First-principles data

Ga5AlP4As2 [P3m1, trigonal] / DFT (PBEsol) / bulk modulus: 73 GPa
Fr2ScInI6 [Fm-3m, cubic] / DFT (PBEsol) / bulk modulus: 15 GPa